Q: What does PBEsol give for a neutral iodine vacancy in tetragonal ZrCs₂Br₅I in I4mm, #107 (36-atom cell, from the pure elements)?
A: The formation energy is 2.4 eV.